Relaxed structures from a DFT study of Hf on Si's site next to S on O's site in SiO2 (P3221)

They can include metastable forms and reference structures, such as a clean host or a free molecule. Learned potentials proposed many of the starting structures, and made any amorphous part.

A periodic cell (HfO95SSi47, charge +1, net moment 1 μB), relaxed in HSE06:
144
Lattice="-12.4556 4.3147 0 -2.4911 -12.9442 0 7.4733 4.3147 10.9336" pbc="T T T"
Si -13.604 -6.492 0.003
Si -1.246 -2.148 0
Si -11.139 -2.009 0.021
Si -6.178 -1.917 0.039
Si -8.702 2.252 0.009
Si -3.779 -6.06 0.19
O -12.147 -6.365 0.65
O -4.767 -10.523 0.736
O -7.196 -6.058 0.734
O -2.253 -5.976 0.689
O -12.266 2.444 0.674
O -7.261 2.47 0.697
O -9.744 -1.708 0.766
O -4.747 -1.719 0.755
O -9.638 -7.033 0.981
O -2.248 -11.129 1.116
O -2.298 -2.613 1.132
O -12.236 -2.457 1.113
O -7.242 -2.422 1.138
O -4.781 1.687 1.077
O -9.757 1.788 1.135
O -4.695 -6.484 1.436
Si -11.031 -6.759 1.746
Si -3.674 -10.918 1.848
Si -1.211 -6.523 1.802
Si -11.196 2.045 1.806
Si -6.177 2.035 1.81
Si -3.699 -2.273 1.855
Si -8.664 -2.194 1.86
Si -6.215 -6.436 1.957
O -1.734 -7.915 2.433
O -9.118 -3.588 2.524
O -4.273 -3.612 2.543
O -11.518 -8.071 2.555
O -6.634 -7.865 2.551
O 0.8 -3.611 2.563
O -1.579 0.641 2.555
O -6.674 0.735 2.625
O -10.877 -5.538 2.769
O -3.554 -9.734 2.933
O 1.366 -1.057 2.868
O -5.988 3.24 2.861
O -1.077 -5.424 2.975
O -3.455 -1.156 2.997
O -8.544 -1.06 3.007
O -6.254 -5.304 3.101
Si -10.076 -4.385 3.545
Si -7.563 -8.625 3.626
Si -2.622 -8.596 3.6
Si -10.139 4.329 3.592
Si -0.091 -4.362 3.671
Si -5.181 -4.262 3.712
Si -2.498 -0.057 3.68
Si -7.608 0.03 3.728
O -11.183 -3.379 4.154
O 1.422 1.206 4.192
O -3.543 -7.487 4.307
O -8.527 -7.568 4.368
O -6.045 -3.122 4.431
O -3.414 1.059 4.387
O -0.991 -3.301 4.48
O -8.546 1.139 4.468
O -1.671 -9.261 4.726
O 0.897 -5.118 4.701
O -9.188 -5.04 4.722
O -4.101 3.594 4.688
O -4.208 -4.986 4.777
O -1.526 -0.744 4.779
O -9.4 3.618 4.847
O -6.707 -0.65 4.877
Si 1.267 -6.567 5.304
Si -3.697 -6.358 5.446
Si -3.614 2.26 5.439
Si 1.294 2.292 5.385
Si -8.679 -6.383 5.454
Si -1.132 -2.104 5.536
Si -8.605 2.39 5.469
Si -6.19 -2.008 5.573
O -9.7 -2.189 5.913
O -7.159 2.865 5.977
O 2.719 2.49 6.107
O -7.258 -6.095 6.156
O -2.28 -6.084 6.169
O -2.25 2.564 6.229
O 0.314 -1.917 6.283
O -4.761 -1.741 6.265
O 0.207 -6.954 6.452
O -4.766 -6.875 6.537
O -4.752 1.812 6.492
O 0.232 1.775 6.486
O -2.237 -2.469 6.641
O -7.258 6.11 6.58
O -7.236 -2.531 6.692
O 2.95 -2.426 6.825
Si -6.182 2.188 7.099
Si -6.18 -6.587 7.249
Si -1.141 -6.52 7.219
Si -8.77 -2.56 7.18
Si -3.665 -2.214 7.346
Si 3.756 2.03 7.252
Si -1.133 2.084 7.289
Si 1.399 -2.152 7.414
O -6.988 0.864 7.536
O -9.164 -3.952 7.878
O -1.609 0.731 8.032
O 3.275 0.658 7.96
O -4.204 5.008 7.958
O -1.623 -7.768 8.101
O -4.126 -3.587 8.05
O -0.807 -5.245 8.164
O 1.293 -3.605 8.174
O 3.416 -5.733 8.283
O -5.995 -5.436 8.361
Hf 3.796 -3.868 8.41
O 3.802 3.129 8.431
O -6.026 3.171 8.362
O -0.908 3.248 8.377
O -3.521 -1.048 8.45
O 1.428 -1.006 8.521
Si 2.331 -8.758 9.087
Si -5.097 -4.334 9.096
Si 0.085 -4.305 9.094
Si -2.55 0.036 9.145
Si -5.113 4.295 9.08
Si -0.092 4.405 9.138
Si 2.344 0.169 9.183
O -0.814 -3.12 9.687
O 1.468 -7.574 9.758
O -6.118 -3.26 9.758
O 1.39 1.321 9.762
O -6.098 5.345 9.798
O -1.137 5.444 9.79
O -3.474 1.13 9.869
O 3.488 -2.876 10.002
S -6.575 -0.247 10.121
O 5.726 3.529 10.243
O -4.152 3.636 10.191
O 0.846 -5.089 10.256
O -4.199 -4.993 10.265
O -1.637 -0.701 10.251
O 0.815 3.79 10.323
O 3.238 -0.364 10.418
Si 1.306 -6.485 10.931
Si -1.093 -2.07 10.891

A periodic cell (HfO95SSi47), relaxed in HSE06:
144
Lattice="-12.4556 4.3147 0 -2.4911 -12.9442 0 7.4733 4.3147 10.9336" pbc="T T T"
Si -8.586 -6.397 0.009
Si -1.22 -2.104 0.003
Si -6.18 -1.994 0.017
Si -13.556 -6.652 0.104
Si -3.742 -6.1 0.116
O -7.144 -6.055 0.643
O -4.734 -10.496 0.662
O -2.227 -5.998 0.661
O -4.751 -1.772 0.729
O -9.701 -1.676 0.722
O -12.235 2.476 0.668
O -7.223 2.466 0.671
O -12.118 -6.808 0.791
O -2.283 -11.381 1.109
O -7.24 -2.471 1.139
O -2.272 -2.539 1.146
O -12.182 -2.37 1.132
O -4.74 1.683 1.071
O -9.724 1.78 1.072
O -9.539 -6.934 1.199
O -4.667 -6.54 1.359
Si -3.668 -10.937 1.797
Si -1.175 -6.456 1.803
Si -3.697 -2.267 1.849
Si -8.662 -2.192 1.845
Si -6.144 2.028 1.792
Si -11.131 2.107 1.78
Si -10.976 -6.794 1.906
Si -6.182 -6.442 1.88
O -6.642 -7.85 2.493
O -9.179 -3.559 2.521
O -4.227 -3.621 2.543
O -1.639 -7.794 2.564
O 0.871 -3.507 2.606
O -6.66 0.729 2.592
O -1.711 0.71 2.576
O -11.023 -5.425 2.75
O -3.451 -9.702 2.808
O 1.492 -0.945 2.764
O -5.951 3.228 2.85
O -11.278 -8.043 2.876
O -1.068 -5.272 2.894
O -6.219 -5.302 3.021
O -8.529 -1.058 2.983
O -3.522 -1.142 2.995
Si -10.143 -4.341 3.55
Si -7.537 -8.615 3.59
Si -2.595 -8.581 3.59
Si -5.167 -4.273 3.683
Si -0.081 -4.264 3.66
Si -7.604 0.043 3.706
Si -2.593 -0.028 3.695
Si -10.069 4.337 3.68
O -11.184 -3.318 4.235
O 1.442 1.214 4.211
O -3.599 -7.533 4.289
O -8.499 -7.579 4.361
O -6.04 -3.141 4.409
O -8.544 1.144 4.422
O -3.543 1.05 4.416
O -0.99 -3.209 4.46
O -4.031 3.632 4.632
O -1.707 -9.272 4.75
O -9.239 -5.069 4.673
O 0.859 -5.064 4.697
O -4.227 -5.021 4.759
O -6.69 -0.653 4.835
O -1.602 -0.688 4.788
O -9.49 3.552 4.948
Si 1.246 -6.477 5.358
Si -8.709 -6.389 5.43
Si -3.74 -6.404 5.427
Si -3.629 2.297 5.431
Si 1.288 2.292 5.405
Si -6.193 -2.01 5.54
Si -1.134 -2.032 5.546
Si -8.709 2.292 5.544
O -9.731 -2.063 5.982
O -7.3 -6.058 6.142
O 2.71 2.522 6.127
O -7.259 2.793 6.052
O -2.33 -6.146 6.166
O -4.769 -1.739 6.241
O -2.226 2.516 6.184
O 0.291 -1.789 6.272
O -4.828 -6.914 6.5
O 0.187 -6.849 6.512
O 0.243 1.757 6.514
O -4.757 1.974 6.522
O -2.247 -2.461 6.63
O -7.283 6.086 6.552
O -7.253 -2.522 6.651
O 2.824 -2.559 6.774
Si -6.215 2.198 7.136
Si -6.228 -6.593 7.222
Si -1.217 -6.58 7.25
Si -8.774 -2.508 7.197
Si -3.678 -2.218 7.328
Si -1.149 2.026 7.281
Si 3.742 2.006 7.254
Si 1.351 -2.255 7.401
O -6.821 0.784 7.584
O -9.204 -3.93 7.824
O 3.232 0.635 7.932
O -4.285 5.005 7.912
O -1.651 -7.941 7.988
O 0.875 -3.652 8.042
O -4.157 -3.602 7.996
O -1.625 0.666 8.007
O -6.002 -5.467 8.345
O -1.056 -5.406 8.347
O 3.538 -5.758 8.391
O -3.54 -1.069 8.448
O 3.832 3.088 8.449
O -6.098 3.179 8.415
O -0.981 3.168 8.405
O 1.441 -1.121 8.548
Hf 4.552 -4.245 8.988
Si 2.338 -8.754 9.063
Si -5.093 -4.359 9.066
Si -0.103 -4.357 9.111
Si -2.567 0.007 9.146
Si -5.145 4.301 9.079
Si -0.097 4.315 9.104
Si 2.331 0.082 9.155
O 1.461 -7.582 9.737
O -6.113 -3.317 9.757
O -1.012 -3.235 9.822
O 1.37 1.227 9.76
O -6.091 5.365 9.826
O -1.079 5.409 9.756
O 3.56 -2.884 9.892
O -3.443 1.15 9.859
O -4.131 3.653 10.15
O 0.8 -5.094 10.222
O -4.147 -5.033 10.185
O 5.767 3.563 10.213
O -1.682 -0.736 10.271
O 0.821 3.708 10.284
O 3.271 -0.386 10.388
S -6.169 -0.33 10.567
Si 1.312 -6.466 10.891
Si -3.633 2.338 10.932
Si -1.178 6.547 10.893

A periodic cell (HfO95SSi47, charge +1, net moment 1 μB), relaxed in DD-r2SCAN (41.7% exact exchange):
144
Lattice="-12.2604 4.2471 0 -2.4521 -12.7414 0 7.3562 4.2471 10.7833" pbc="T T T"
Si -13.363 -6.376 0.007
Si -1.204 -2.097 -0.001
Si -10.953 -1.966 0.019
Si -6.063 -1.866 0.041
Si -8.55 2.234 0.016
Si -3.701 -5.937 0.193
O -11.894 -6.26 0.595
O -12.019 2.398 0.631
O -7.094 2.436 0.645
O -4.627 -10.382 0.681
O -7.022 -5.959 0.687
O -2.177 -5.865 0.662
O -9.542 -1.695 0.713
O -4.623 -1.686 0.71
O -9.428 -6.918 1.022
O -2.211 -2.574 1.149
O -12.003 -2.425 1.135
O -4.653 1.651 1.101
O -2.144 -10.958 1.154
O -7.075 -2.386 1.165
O -9.548 1.759 1.171
O -4.573 -6.395 1.445
Si -10.841 -6.673 1.728
Si -3.589 -10.78 1.826
Si -1.181 -6.44 1.785
Si -3.626 -2.258 1.828
Si -8.512 -2.19 1.833
Si -11.002 1.981 1.789
Si -6.065 1.975 1.783
Si -6.092 -6.366 1.926
O -1.732 -7.826 2.37
O -8.983 -3.587 2.445
O -11.372 -7.985 2.477
O -6.541 -7.791 2.473
O -4.222 -3.593 2.474
O 0.777 -3.616 2.489
O -1.559 0.579 2.493
O -6.604 0.674 2.541
O -10.74 -5.49 2.787
O -3.521 -9.624 2.927
O 1.319 -1.095 2.883
O -5.913 3.14 2.867
O -1.079 -5.385 2.983
O -3.427 -1.173 2.991
O -8.448 -1.088 2.999
O -6.164 -5.27 3.085
Si -9.934 -4.317 3.501
Si -10.004 4.256 3.546
Si -7.467 -8.49 3.575
Si -2.607 -8.467 3.554
Si -0.113 -4.293 3.628
Si -2.492 -0.049 3.631
Si -5.118 -4.201 3.657
Si -7.522 0.022 3.673
O -11.001 -3.266 4.072
O 1.375 1.209 4.113
O -3.519 -7.347 4.225
O -8.421 -7.402 4.253
O -5.979 -3.047 4.328
O -3.397 1.101 4.263
O -1.001 -3.187 4.361
O -8.436 1.153 4.377
O -1.66 -9.086 4.693
O 0.851 -4.989 4.703
O -9.062 -4.919 4.702
O -4.155 -4.874 4.746
O -4.064 3.594 4.679
O -1.554 -0.677 4.774
O -6.624 -0.613 4.83
O -9.243 3.612 4.807
Si 1.271 -6.434 5.247
Si 1.291 2.271 5.315
Si -8.53 -6.267 5.378
Si -3.622 -6.242 5.376
Si -3.549 2.25 5.363
Si -8.461 2.375 5.396
Si -6.086 -1.966 5.489
Si -1.12 -2.046 5.461
O -9.504 -2.115 5.831
O -7.012 2.806 5.889
O -7.097 -6.011 6.037
O -2.187 -5.992 6.039
O 2.729 2.448 5.989
O -4.649 -1.718 6.141
O -2.163 2.514 6.101
O 0.329 -1.876 6.169
O 0.261 -6.868 6.406
O 0.283 1.746 6.445
O -4.633 1.772 6.441
O -4.638 -6.761 6.498
O -7.098 5.992 6.519
O -7.084 -2.511 6.623
O -2.171 -2.461 6.582
O 2.918 -2.374 6.742
Si -6.072 2.113 7.013
Si -1.106 -6.455 7.12
Si -8.611 -2.547 7.092
Si -6.072 -6.518 7.156
Si -3.607 -2.219 7.244
Si -1.105 2.017 7.193
Si 3.716 1.965 7.152
Si 1.377 -2.12 7.313
O -6.881 0.794 7.402
O -9.042 -3.938 7.735
O 3.205 0.6 7.822
O -4.159 4.867 7.805
O -1.635 -7.707 7.941
O -4.104 -3.59 7.894
O -1.609 0.66 7.88
O 1.27 -3.576 8.041
O -0.809 -5.214 8.097
O 3.375 -5.7 8.222
O -5.947 -5.41 8.302
Hf 3.718 -3.831 8.299
O 3.733 3.025 8.35
O -5.958 3.066 8.291
O -0.938 3.142 8.316
O -3.491 -1.093 8.375
O 1.375 -1.012 8.44
Si 2.277 -8.631 8.962
Si -5.054 -4.283 8.977
Si 0.075 -4.244 8.978
Si -2.536 0.018 9.018
Si -5.058 4.215 8.955
Si -0.125 4.323 9.016
Si 2.287 0.169 9.062
O -0.815 -3.051 9.535
O 1.414 -7.441 9.59
O -6.045 -3.183 9.605
O 1.351 1.335 9.602
O -6.022 5.297 9.624
O -1.145 5.388 9.632
O -3.445 1.138 9.693
O 3.416 -2.78 9.842
S -6.464 -0.201 10.015
O -1.628 -0.664 10.145
O 5.631 3.513 10.135
O -4.109 3.612 10.09
O 0.84 -4.982 10.152
O -4.156 -4.885 10.159
O 0.781 3.764 10.214
O 3.173 -0.313 10.308
Si -1.053 -2.021 10.748
Si 1.31 -6.381 10.78

A periodic cell (HfO95SSi47), relaxed in DD-r2SCAN (41.7% exact exchange):
144
Lattice="-12.2604 4.2471 0 -2.4521 -12.7414 0 7.3562 4.2471 10.7833" pbc="T T T"
Si -8.426 -6.28 0.018
Si -1.187 -2.069 0.005
Si -10.928 -1.939 0.014
Si -6.07 -1.934 0.035
Si -13.315 -6.483 0.073
Si -3.673 -5.967 0.13
O -4.586 -10.362 0.621
O -6.982 -5.957 0.623
O -2.161 -5.879 0.643
O -11.994 2.411 0.624
O -7.056 2.441 0.629
O -11.844 -6.569 0.671
O -9.508 -1.663 0.691
O -4.634 -1.729 0.707
O -4.61 1.664 1.098
O -9.515 1.764 1.129
O -2.144 -11.18 1.15
O -9.338 -6.837 1.215
O -2.195 -2.512 1.168
O -7.081 -2.441 1.171
O -11.961 -2.337 1.169
O -4.549 -6.453 1.375
Si -3.564 -10.806 1.779
Si -1.159 -6.382 1.796
Si -3.624 -2.25 1.837
Si -8.515 -2.188 1.831
Si -10.954 2.016 1.771
Si -6.03 1.978 1.772
Si -10.796 -6.709 1.852
Si -6.062 -6.373 1.865
O -6.543 -7.781 2.428
O -1.647 -7.726 2.502
O -9.053 -3.557 2.458
O -4.183 -3.594 2.496
O -1.65 0.617 2.492
O -11.425 0.683 2.504
O -6.583 0.675 2.512
O -11.205 -8 2.696
O -3.428 -9.611 2.835
O -10.851 -5.424 2.797
O 1.386 -1.041 2.834
O -1.096 -5.254 2.931
O -5.877 3.133 2.866
O -6.127 -5.274 3.025
O -3.475 -1.156 3
O -8.424 -1.083 2.985
Si -10.002 -4.285 3.52
Si -7.445 -8.473 3.551
Si -2.58 -8.465 3.562
Si -0.105 -4.215 3.619
Si -2.552 -0.021 3.641
Si -9.957 4.241 3.624
Si -5.102 -4.216 3.651
Si -7.503 0.036 3.655
O -11.041 -3.237 4.138
O 1.396 1.203 4.14
O -8.404 -7.4 4.245
O -3.564 -7.4 4.231
O -5.975 -3.08 4.342
O -0.973 -3.093 4.344
O -3.472 1.119 4.274
O -8.42 1.155 4.349
O -4.006 3.643 4.645
O -1.687 -9.109 4.729
O 0.816 -4.954 4.699
O -9.105 -4.929 4.682
O -4.162 -4.915 4.742
O -6.581 -0.616 4.784
O -1.604 -0.623 4.787
O -9.299 3.556 4.9
Si 1.241 -6.374 5.288
Si 1.29 2.257 5.344
Si -8.55 -6.264 5.365
Si -3.65 -6.289 5.375
Si -3.54 2.294 5.355
Si -6.076 -1.961 5.474
Si -1.094 -1.974 5.475
Si -8.53 2.293 5.47
O -9.525 -2.061 5.843
O -7.07 2.761 5.937
O -7.122 -5.98 6.026
O 2.727 2.46 6.013
O -2.221 -6.053 6.052
O -4.638 -1.719 6.126
O -2.126 2.487 6.065
O 0.341 -1.755 6.159
O -4.681 -6.798 6.487
O 0.251 -6.778 6.475
O 0.297 1.722 6.482
O -4.611 1.902 6.466
O -7.106 5.976 6.507
O -7.097 -2.463 6.611
O -2.155 -2.446 6.575
O 2.844 -2.485 6.722
Si -6.076 2.125 7.029
Si -6.108 -6.519 7.142
Si -8.626 -2.494 7.09
Si -1.163 -6.506 7.164
Si -3.596 -2.221 7.232
Si 3.714 1.945 7.164
Si -1.112 1.975 7.195
Si 1.358 -2.213 7.31
O -6.726 0.726 7.402
O -9.056 -3.905 7.706
O -4.107 -3.604 7.85
O 3.188 0.586 7.821
O -4.227 4.876 7.78
O -1.645 -7.853 7.869
O 0.886 -3.612 7.916
O -1.626 0.62 7.874
O 3.406 -5.686 8.263
O -5.948 -5.421 8.289
O -1.021 -5.355 8.269
O -6 3.064 8.329
O -0.99 3.085 8.341
O -3.491 -1.112 8.378
O 3.765 3.007 8.36
O 1.393 -1.104 8.464
Hf 4.388 -4.139 8.794
Si 2.293 -8.621 8.947
Si -5.04 -4.293 8.951
Si -0.086 -4.286 8.995
Si -2.548 -0.003 9.032
Si 2.278 0.098 9.048
Si -5.084 4.216 8.959
Si -0.125 4.251 9
O 1.417 -7.446 9.582
O -6.031 -3.213 9.594
O 1.334 1.263 9.603
O -1.092 5.364 9.61
O -0.989 -3.153 9.664
O 3.468 -2.757 9.724
O -3.418 1.15 9.707
O -6.028 5.299 9.655
O 0.813 -4.979 10.121
O -4.112 -4.913 10.099
O 5.669 3.534 10.111
O -4.087 3.626 10.059
O -1.658 -0.69 10.172
O 0.779 3.696 10.2
O 3.19 -0.321 10.304
S -6.163 -0.251 10.394
Si 1.326 -6.355 10.75
Si -1.146 6.472 10.763

A periodic cell (HfO95SSi47, charge +1, net moment 1 μB), relaxed in r2SCAN:
144
Lattice="-12.2978 4.2601 0 -2.4596 -12.7802 0 7.3787 4.2601 10.8319" pbc="T T T"
Si -10.982 -1.963 0.012
Si -6.079 -1.874 0.039
Si -8.563 2.255 0.013
Si -3.711 -5.954 0.195
O -11.906 -6.251 0.576
O -2.165 -5.876 0.644
O -12.026 2.428 0.615
O -7.085 2.462 0.627
O -4.616 -10.399 0.652
O -7.016 -5.963 0.664
O -9.544 -1.699 0.685
O -4.616 -1.681 0.691
O -9.435 -6.918 1.074
O -4.638 1.64 1.135
O -2.124 -10.996 1.173
O -2.191 -2.58 1.172
O -12.017 -2.447 1.155
O -7.073 -2.419 1.19
O -9.547 1.755 1.193
O -4.564 -6.431 1.473
Si -10.882 -6.684 1.75
Si -3.595 -10.821 1.825
Si -1.18 -6.47 1.791
Si -3.633 -2.269 1.834
Si -8.536 -2.218 1.836
Si -11.024 1.977 1.796
Si -6.077 1.967 1.793
Si -6.107 -6.399 1.928
O -1.742 -7.877 2.36
O -9.025 -3.636 2.429
O -11.419 -8.028 2.471
O -6.571 -7.845 2.453
O 0.777 -3.661 2.466
O -4.235 -3.628 2.464
O -6.635 0.639 2.518
O -1.57 0.553 2.473
O -10.828 -5.51 2.846
O 1.311 -1.127 2.93
O -5.952 3.122 2.914
O -3.553 -9.671 2.958
O -1.103 -5.419 3.015
O -3.466 -1.187 3.026
O -8.5 -1.121 3.029
O -6.2 -5.307 3.112
Si -9.985 -4.324 3.529
Si -7.502 -8.515 3.591
Si -2.625 -8.498 3.571
Si -0.129 -4.299 3.638
Si -2.516 -0.041 3.641
Si -10.039 4.262 3.572
Si -5.142 -4.218 3.669
Si -7.56 0.012 3.68
O -11.043 -3.237 4.092
O 1.36 1.214 4.131
O -8.471 -7.407 4.248
O -3.554 -7.361 4.227
O -3.435 1.135 4.246
O -1.034 -3.163 4.334
O -6.022 -3.045 4.319
O -8.488 1.163 4.366
O -1.664 -9.095 4.731
O -9.096 -4.905 4.748
O -4.077 3.645 4.727
O 0.841 -4.959 4.754
O -4.168 -4.865 4.785
O -1.572 -0.638 4.816
O -6.645 -0.593 4.863
O -9.253 3.646 4.853
Si 1.285 -6.417 5.288
Si 1.308 2.285 5.348
Si -8.549 -6.276 5.403
Si -3.625 -6.254 5.4
Si -3.544 2.276 5.381
Si -8.479 2.375 5.42
Si -6.097 -1.967 5.506
Si -1.118 -2.034 5.474
O -9.504 -2.07 5.854
O -7.006 2.789 5.911
O -7.091 -6.018 6.042
O -2.163 -6.006 6.04
O 2.774 2.471 5.994
O -4.635 -1.717 6.137
O -2.123 2.533 6.087
O 0.36 -1.87 6.153
O 0.299 -6.879 6.478
O 0.325 1.75 6.516
O -4.599 1.776 6.502
O -4.623 -6.787 6.555
O -2.147 -2.481 6.626
O -7.088 5.994 6.572
O -7.079 -2.53 6.669
O 2.945 -2.408 6.783
Si -8.625 -2.552 7.129
Si -6.063 2.103 7.057
Si -6.084 -6.545 7.19
Si -1.11 -6.493 7.16
Si -1.102 2.013 7.225
Si 3.739 1.961 7.186
Si -3.609 -2.241 7.268
Si 1.379 -2.149 7.339
O -6.854 0.749 7.442
O -9.079 -3.964 7.748
O 3.212 0.577 7.837
O -4.173 4.855 7.817
O -1.65 -7.79 7.934
O -4.119 -3.636 7.896
O -1.624 0.629 7.881
O 1.231 -3.62 8.055
O -0.875 -5.263 8.19
O 3.396 -5.734 8.298
O -5.992 -5.442 8.366
Hf 3.77 -3.862 8.355
O -3.523 -1.12 8.43
O 3.731 3.018 8.409
O -5.995 3.06 8.355
O -0.988 3.128 8.386
O 1.354 -1.033 8.482
Si 2.272 -8.649 9.002
Si -5.078 -4.294 9.014
Si 0.036 -4.259 9.032
Si -5.083 4.235 8.997
Si -2.56 0.018 9.051
Si 2.281 0.16 9.093
Si -0.143 4.325 9.053
O 1.387 -7.445 9.611
O -6.076 -3.166 9.623
O -0.867 -3.047 9.572
O 1.333 1.341 9.626
O -6.057 5.343 9.645
O -3.484 1.164 9.698
O -1.158 5.428 9.65
O 3.397 -2.794 9.884
S -6.487 -0.168 10.069
O 0.82 -4.968 10.233
O -4.17 -4.869 10.223
O -1.643 -0.629 10.214
O 5.651 3.566 10.2
O -4.127 3.658 10.161
O 0.772 3.788 10.275
O 3.181 -0.303 10.359
Si 1.314 -6.388 10.829
Si -6.018 -2.11 10.829
Si -1.06 -2.007 10.805
Si 6.181 2.18 10.83

A periodic cell (HfO95SSi47), relaxed in r2SCAN:
144
Lattice="-12.2978 4.2601 0 -2.4596 -12.7802 0 7.3787 4.2601 10.8319" pbc="T T T"
Si -8.451 -6.285 0.021
Si -1.183 -2.061 0.004
Si -10.962 -1.939 0.012
Si -6.085 -1.935 0.036
Si -13.35 -6.476 0.066
Si -3.681 -5.984 0.127
O -4.569 -10.387 0.604
O -11.846 -6.537 0.63
O -6.982 -5.965 0.608
O -2.15 -5.885 0.633
O -12.004 2.428 0.606
O -7.052 2.466 0.613
O -9.514 -1.669 0.668
O -4.626 -1.72 0.69
O -4.596 1.667 1.128
O -2.112 -11.211 1.188
O -9.346 -6.855 1.246
O -7.079 -2.466 1.197
O -2.177 -2.527 1.192
O -11.979 -2.359 1.195
O -9.517 1.761 1.164
O -4.542 -6.501 1.39
Si -3.564 -10.849 1.791
Si -1.163 -6.417 1.808
Si -3.631 -2.264 1.845
Si -8.539 -2.212 1.836
Si -10.984 2.004 1.783
Si -6.043 1.975 1.781
Si -10.833 -6.726 1.855
Si -6.075 -6.413 1.868
O -6.57 -7.842 2.412
O -9.087 -3.601 2.445
O -1.658 -7.785 2.497
O -4.198 -3.63 2.487
O -11.469 0.64 2.484
O -6.61 0.642 2.489
O -1.65 0.582 2.477
O -11.27 -8.054 2.656
O -10.915 -5.459 2.848
O -3.469 -9.661 2.882
O 1.357 -1.081 2.889
O -5.921 3.118 2.914
O -1.127 -5.297 2.974
O -3.511 -1.173 3.035
O -8.478 -1.107 3.015
O -6.155 -5.32 3.055
Si -10.045 -4.298 3.544
Si -7.481 -8.501 3.569
Si -2.602 -8.496 3.588
Si -0.123 -4.231 3.634
Si -10.002 4.249 3.638
Si -5.127 -4.234 3.667
Si -7.538 0.031 3.662
Si -2.572 -0.017 3.654
O -11.091 -3.222 4.145
O 1.379 1.213 4.148
O -8.454 -7.403 4.239
O -3.596 -7.408 4.241
O -6.024 -3.083 4.336
O -1.004 -3.077 4.325
O -8.464 1.174 4.339
O -3.502 1.152 4.257
O -9.133 -4.914 4.73
O -4.023 3.691 4.696
O -1.694 -9.117 4.778
O -4.174 -4.9 4.788
O 0.808 -4.935 4.752
O -6.601 -0.597 4.814
O -1.624 -0.593 4.835
O -9.306 3.603 4.935
Si 1.253 -6.375 5.32
Si -8.567 -6.274 5.391
Si -3.65 -6.295 5.407
Si -3.539 2.315 5.375
Si 1.304 2.268 5.375
Si -6.09 -1.963 5.492
Si -1.098 -1.97 5.492
Si -8.542 2.309 5.488
O -9.526 -2.043 5.85
O -7.06 2.769 5.947
O -7.111 -5.992 6.031
O 2.768 2.476 6.02
O -2.192 -6.056 6.058
O -4.626 -1.723 6.123
O -2.095 2.505 6.06
O 0.363 -1.75 6.154
O 0.286 -6.808 6.537
O 0.331 1.715 6.545
O -4.584 1.895 6.522
O -4.66 -6.82 6.552
O -2.137 -2.475 6.622
O -7.096 5.982 6.561
O -7.094 -2.477 6.66
O 2.872 -2.499 6.756
Si -8.645 -2.499 7.123
Si -6.075 2.116 7.062
Si -6.118 -6.548 7.18
Si -1.157 -6.536 7.203
Si 3.738 1.944 7.199
Si -1.109 1.972 7.227
Si -3.603 -2.246 7.26
Si 1.364 -2.225 7.333
O -6.727 0.696 7.415
O -9.085 -3.929 7.728
O 3.202 0.565 7.843
O -4.239 4.86 7.794
O -1.657 -7.907 7.883
O -4.129 -3.647 7.862
O 0.879 -3.643 7.927
O -1.641 0.596 7.885
O 3.4 -5.705 8.312
O -1.045 -5.391 8.339
O -5.998 -5.455 8.358
O -3.524 -1.139 8.432
O 3.762 3.006 8.417
O -6.033 3.052 8.386
O -1.025 3.08 8.4
O 1.373 -1.116 8.508
Hf 4.395 -4.144 8.816
Si 2.291 -8.639 8.99
Si -5.072 -4.307 8.996
Si -0.097 -4.294 9.04
Si -5.11 4.23 9
Si -0.14 4.263 9.042
Si -2.572 -0.004 9.068
Si 2.275 0.097 9.087
O 1.395 -7.45 9.608
O -6.071 -3.203 9.624
O 1.319 1.279 9.628
O -1.117 5.398 9.638
O -1.018 -3.144 9.69
O 3.465 -2.753 9.745
O -3.461 1.168 9.72
O -6.068 5.337 9.673
O -4.107 3.667 10.131
O 0.819 -4.959 10.191
O -4.133 -4.902 10.17
O -1.67 -0.66 10.239
O 5.686 3.579 10.179
O 0.773 3.728 10.265
O 3.193 -0.305 10.365
S -6.211 -0.225 10.437
Si 1.34 -6.36 10.801
Si -1.144 6.502 10.817
